[transition-state theory on r2SCAN+rVV10] glassy SiO2, one HCl molecule (remark: not checked against measurements; a learned potential made the glass; may hold only below about 10^5 Pa; uncertain by an order of magnitude or more; a real film may be far more permeable): median log10 gas permeability over 5 cells (mol·m⁻¹·s⁻¹·Pa⁻¹, dilute limit, 25 °C) = -36.7
[transition-state theory on r2SCAN+rVV10] amorphous Si36F8O68 representing fluorosilicate glass (SiOF) with 7 at.% F, one Kr atom, passing through a ring of 7 Si and 7 O at one periodic cell's bottleneck, centred 2.02 Å from the nearest atom of the undisturbed structure, closest contact 2.79 Å between Kr of the gas and O of the glass (remark: not checked against measurements; the glass is a bond-switching model; may hold only below about 10^5 Pa; uncertain by an order of magnitude or more; a real film may be far more permeable): log10 of that cell's dilute-gas permeability in mol/(m s Pa) at 25 °C = -35.5
[transition-state theory on r2SCAN+rVV10] hydrogenated amorphous silicon carbonitride (SiCN:H) with 39% H (modelled as Si36N22C28H54), one Ar atom, at one cell's bottleneck, centred 1.81 Å from the nearest atom of the undisturbed glass, closest contact Ar to H 2.62 Å (remark: not checked against measurements; the glass is a bond-switching model; uncertain by an order of magnitude or more; a real film may be far more permeable): log10 of that cell's dilute-gas permeability in mol/(m s Pa) at 25 °C = -17.4, log10 of that cell's dilute-gas permeability in mol/(m s Pa) at 200 °C = -16.0, log10 of that cell's dilute-gas permeability in mol/(m s Pa) at 400 °C = -15.3
[transition-state theory on rev-vdW-DF2 on r2SCAN+rVV10 geometries] hydrogenated a-C containing 36 atom % H (C96H54 supercell), one CO2 molecule (remark: not checked against measurements; the glass is a bond-switching model; may hold only below about 10^4 Pa; for the intact gas, which may also react with the glass; uncertain by an order of magnitude or more; a real film may be far more permeable): median log10 gas permeability over 5 cells (mol·m⁻¹·s⁻¹·Pa⁻¹, dilute limit, 25 °C) = -50.2
[transition-state theory on rev-vdW-DF2 on r2SCAN+rVV10 geometries] glassy Ga2O3, one H2O molecule (remark: not checked against measurements; a learned potential made the glass; for the intact gas, which may also react with the glass; may be too low, as a cell with no path isn't counted; uncertain by an order of magnitude or more; a real film may be far more permeable; in some cells the gas reacts beyond the saddle, or one of the path's saddles is unconfirmed, so the barrier may be too low): log10 of the permeability in mol/(m s Pa) (dilute gas, 25 °C, median from one cell) = -57.9, log10 of the permeability in mol/(m s Pa) (dilute gas, 200 °C, median from one cell) = -42.6, log10 of the permeability in mol/(m s Pa) (dilute gas, 400 °C, median from one cell) = -34.9
[transition-state theory on r2SCAN+rVV10] amorphous SiCN:H with a hydrogen content of 21 at.% (simulation cell Si46N32C26H28), one NH3 molecule, bottleneck geometry for a single cell: centre to nearest atom of the empty glass 1.79 Å, ring composition 11 Si, 5 C and 6 N, shortest guest–glass separation H···N 1.85 Å (remark: not checked against measurements; the glass is a bond-switching model; may hold only below about 10^0 Pa; for the intact gas, which may also react with the glass; uncertain by an order of magnitude or more; a real film may be far more permeable): log10 of that cell's dilute-gas permeability in mol/(m s Pa) at 25 °C = -23.4
[transition-state theory on r2SCAN+rVV10] amorphous Si40C44H60 (SiC:H, [H] = 42 at.%), one CO2 molecule, bottleneck of one cell, d(center–nearest atom) = 1.45 Å in the unperturbed host, guest–host d_min = 2.07 Å for O···H (remark: not checked against measurements; the glass is a bond-switching model; for the intact gas, which may also react with the glass; the barrier is only a lower bound for its path; uncertain by an order of magnitude or more; a real film may be far more permeable): log10 of that cell's dilute-gas permeability in mol/(m s Pa) at 25 °C = -46.0, log10 of that cell's dilute-gas permeability in mol/(m s Pa) at 200 °C = -34.9, log10 of that cell's dilute-gas permeability in mol/(m s Pa) at 400 °C = -29.2
[transition-state theory on r2SCAN+rVV10] Si27C18O45H54 model of porous organosilicate glass (SiCOH) with two methyls for every three silicon atoms, one Ne atom, bottleneck of one cell, d(center–nearest atom) = 2.89 Å in the unperturbed host, guest–host d_min = 2.91 Å for Ne···H (remark: not checked against measurements; the glass is a bond-switching model; may be far too high, as there is hardly a barrier; a lower path may be missing; the top is approximate, as no saddle converged; uncertain by an order of magnitude or more; a real film may be far more permeable): log10 of that cell's dilute-gas permeability in mol/(m s Pa) at 25 °C = -11.4, log10 of that cell's dilute-gas permeability in mol/(m s Pa) at 200 °C = -11.7, log10 of that cell's dilute-gas permeability in mol/(m s Pa) at 400 °C = -11.8
[transition-state theory on r2SCAN+rVV10] glassy Si4O5N2, one NH3 molecule, at one cell's bottleneck, in a ring of 7 Si, 2 N and 5 O atoms, centred 1.79 Å from the nearest atom of the undisturbed glass, closest contact N to Si 1.80 Å (remark: not checked against measurements; a learned potential made the glass; bonds of the glass change; uncertain by an order of magnitude or more; a real film may be far more permeable): log10 of that cell's dilute-gas permeability in mol/(m s Pa) at 200 °C = -28.7, log10 of that cell's dilute-gas permeability in mol/(m s Pa) at 400 °C = -25.0, log10 of that cell's dilute-gas permeability in mol/(m s Pa) at 900 °C = -21.2
[transition-state theory on r2SCAN+rVV10] amorphous SiOCN containing 11 atomic percent hydrogen (modeled as Si40O40N18C10H14), one Xe atom, at the diffusion bottleneck of one supercell, ring containing 8 Si, 1 C, 2 N and 5 O, centred 2.14 Å from the nearest atom of the undistorted network, closest approach Xe···H 2.49 Å (remark: not checked against measurements; the glass is a bond-switching model; may hold only below about 10^4 Pa; uncertain by an order of magnitude or more; a real film may be far more permeable): log10 of that cell's dilute-gas permeability in mol/(m s Pa) at 25 °C = -40.3
[transition-state theory on rev-vdW-DF2 on r2SCAN+rVV10 geometries] glassy InGaZnO4, one H2 molecule (remark: not checked against measurements; a learned potential made the glass; for the intact gas, which may also react with the glass; uncertain by an order of magnitude or more; a real film may be far more permeable; in some cells a lower path may be missing, or the gas reacts beyond the saddle): median log10 gas permeability over 5 cells (mol·m⁻¹·s⁻¹·Pa⁻¹, dilute limit, 25 °C) = -45.4, median log10 gas permeability over 5 cells (mol·m⁻¹·s⁻¹·Pa⁻¹, dilute limit, 200 °C) = -33.7, median log10 gas permeability over 5 cells (mol·m⁻¹·s⁻¹·Pa⁻¹, dilute limit, 400 °C) = -27.7
[transition-state theory on rev-vdW-DF2 on r2SCAN+rVV10 geometries] amorphous SiBCN with 8% H (modelled as Si28B24N54C8H10), one triplet O2 molecule (remark: not checked against measurements; the glass is a bond-switching model; the search can miss sites where the gas takes an electron or reacts; for the intact gas, which may also react with the glass; may be too low, as a cell with no path isn't counted; uncertain by an order of magnitude or more; a real film may be far more permeable; in some cells another electronic state may be lower, or the gas reacts beyond the saddle, or counted from a lower form of the glass, or the gas is partly an ion, which semilocal DFT favours, or some of the gas's spin passes to the glass): median log10 gas permeability over 4 cells (mol·m⁻¹·s⁻¹·Pa⁻¹, dilute limit, 200 °C) = -28.2, median log10 gas permeability over 4 cells (mol·m⁻¹·s⁻¹·Pa⁻¹, dilute limit, 400 °C) = -24.3
[transition-state theory on r2SCAN+rVV10] H-free amorphous silicon oxycarbide with 9 at.% C (Si42C10O64 model), one CH4 molecule, passing through a ring of 9 Si and 9 O at one periodic cell's bottleneck, centred 2.44 Å from the nearest atom of the undisturbed structure, closest contact 2.21 Å between H of the gas and O of the glass (remark: not checked against measurements; the glass is a bond-switching model; uncertain by an order of magnitude or more; a real film may be far more permeable): log10 of that cell's dilute-gas permeability in mol/(m s Pa) at 200 °C = -22.9, log10 of that cell's dilute-gas permeability in mol/(m s Pa) at 400 °C = -20.6, log10 of that cell's dilute-gas permeability in mol/(m s Pa) at 900 °C = -18.0
[transition-state theory on r2SCAN+rVV10] SiOₓ glass (x = 1.5, simulated as Si44O66), one H2 molecule, passing through a ring of 7 Si and 7 O at one periodic cell's bottleneck, centred 2.29 Å from the nearest atom of the undisturbed structure, closest contact 2.36 Å between H of the gas and O of the glass (remark: not checked against measurements; the glass is a bond-switching model; uncertain by an order of magnitude or more; a real film may be far more permeable): log10 of that cell's dilute-gas permeability in mol/(m s Pa) at 25 °C = -19.3, log10 of that cell's dilute-gas permeability in mol/(m s Pa) at 200 °C = -16.9, log10 of that cell's dilute-gas permeability in mol/(m s Pa) at 400 °C = -15.6, log10 of that cell's dilute-gas permeability in mol/(m s Pa) at 900 °C = -14.2
[transition-state theory on r2SCAN+rVV10] carbon-bridged OSG (SiCOH) with bridging CH2:O = 1:3 (model Si32C16O48H32), one CO2 molecule, in the ring of 8 Si and 8 O atoms forming one cell's bottleneck, centred 2.13 Å from the nearest atom of the undisturbed network, closest approach 2.10 Å (O to H) (remark: not checked against measurements; the glass is a bond-switching model; uncertain by an order of magnitude or more; a real film may be far more permeable): log10 of that cell's dilute-gas permeability in mol/(m s Pa) at 200 °C = -16.6, log10 of that cell's dilute-gas permeability in mol/(m s Pa) at 400 °C = -16.1
[transition-state theory on r2SCAN+rVV10] organosilicate glass (SiCOH) with one methyl group to three Si (modelled as Si30C10O55H30), one Kr atom, at one cell's bottleneck, in a ring of 12 Si and 12 O atoms, centred 1.58 Å from the nearest atom of the undisturbed glass, closest contact Kr to H 2.65 Å (remark: not checked against measurements; the glass is a bond-switching model; uncertain by an order of magnitude or more; a real film may be far more permeable): log10 of that cell's dilute-gas permeability in mol/(m s Pa) at 25 °C = -24.8, log10 of that cell's dilute-gas permeability in mol/(m s Pa) at 200 °C = -20.7, log10 of that cell's dilute-gas permeability in mol/(m s Pa) at 400 °C = -18.7
[transition-state theory on PBE0-D3(BJ) on r2SCAN+rVV10 geometries] SiO2 glass with six Si atoms per OH group (represented by Si36O75H6), one H2O molecule (remark: not checked against measurements; the glass is a bond-switching model; may hold only below about 10^1 Pa; uncertain by an order of magnitude or more; a real film may be far more permeable; in some cells a lower path may be missing): median log10 gas permeability over 5 cells (mol·m⁻¹·s⁻¹·Pa⁻¹, dilute limit, 25 °C) = -20.7
[transition-state theory on r2SCAN on r2SCAN+rVV10 geometries] PSG with a 1:8 P:Si atomic ratio (modeled as Si32P4O74), one NH3 molecule (remark: not checked against measurements; the glass is a bond-switching model; uncertain by an order of magnitude or more; a real film may be far more permeable; in some cells a lower path may be missing): median log10 gas permeability over 5 cells (mol·m⁻¹·s⁻¹·Pa⁻¹, dilute limit, 200 °C) = -20.9, median log10 gas permeability over 5 cells (mol·m⁻¹·s⁻¹·Pa⁻¹, dilute limit, 400 °C) = -19.5, median log10 gas permeability over 5 cells (mol·m⁻¹·s⁻¹·Pa⁻¹, dilute limit, 900 °C) = -17.9
[transition-state theory on r2SCAN+rVV10] glassy TiO2, one H2 molecule, passing through a ring of 5 Ti and 5 O at one periodic cell's bottleneck, centred 1.83 Å from the nearest atom of the undisturbed structure, closest contact 1.97 Å between H of the gas and O of the glass (remark: not checked against measurements; a learned potential made the glass; for the intact gas, which may also react with the glass; uncertain by an order of magnitude or more; a real film may be far more permeable): log10 of that cell's dilute-gas permeability in mol/(m s Pa) at 25 °C = -42.0, log10 of that cell's dilute-gas permeability in mol/(m s Pa) at 200 °C = -31.4, log10 of that cell's dilute-gas permeability in mol/(m s Pa) at 400 °C = -26.1
[transition-state theory on r2SCAN+rVV10] organosilicate glass (SiCOH) with one methyl group to each Si (modelled as Si22C22O33H66), one H2 molecule, at one cell's bottleneck, centred 1.74 Å from the nearest atom of the undisturbed glass, closest contact H to H 2.20 Å (remark: not checked against measurements; the glass is a bond-switching model; uncertain by an order of magnitude or more; a real film may be far more permeable): log10 of that cell's dilute-gas permeability in mol/(m s Pa) at 25 °C = -14.1, log10 of that cell's dilute-gas permeability in mol/(m s Pa) at 200 °C = -13.3, log10 of that cell's dilute-gas permeability in mol/(m s Pa) at 400 °C = -12.8
[transition-state theory on r2SCAN+rVV10] BPSG (Si28B6P4O75 model, Si:B:P = 14:3:2), one HCl molecule, at the diffusion bottleneck of one supercell, ring containing 5 Si, 1 B, 1 P and 7 O, centred 2.22 Å from the nearest atom of the undistorted network, closest approach H···O 2.19 Å (remark: not checked against measurements; the glass is a bond-switching model; may hold only below about 10^4 Pa; for the intact gas, which may also react with the glass; uncertain by an order of magnitude or more; a real film may be far more permeable): log10 of that cell's dilute-gas permeability in mol/(m s Pa) at 25 °C = -32.1
[transition-state theory on r2SCAN+rVV10] amorphous hydrogenated silicon nitride (SiN:H) with 20 atomic percent hydrogen (simulation cell Si44N62H26), one NO molecule, in a ring of 9 Si and 9 N atoms at the bottleneck of a single cell, with a closest contact of 1.93 Å (O–H), centered 1.69 Å from the nearest atom in the unperturbed amorphous structure (remark: not checked against measurements; the glass is a bond-switching model; the search can miss sites where the gas takes an electron or reacts; for the intact gas, which may also react with the glass; uncertain by an order of magnitude or more; a real film may be far more permeable): log10 of that cell's dilute-gas permeability in mol/(m s Pa) at 25 °C = -25.5, log10 of that cell's dilute-gas permeability in mol/(m s Pa) at 200 °C = -21.9, log10 of that cell's dilute-gas permeability in mol/(m s Pa) at 400 °C = -20.1
[transition-state theory on r2SCAN+rVV10] amorphous sp²-bonded BN, one NH3 molecule, at one cell's bottleneck, in a ring of 6 B and 6 N atoms, centred 1.88 Å from the nearest atom of the undisturbed glass, closest contact H to N 1.82 Å (remark: not checked against measurements; the glass is a bond-switching model; may hold only below about 10^-11 Pa; for the intact gas, which may also react with the glass; a lower path may be missing; uncertain by an order of magnitude or more; a real film may be far more permeable): log10 of that cell's dilute-gas permeability in mol/(m s Pa) at 25 °C = -71.0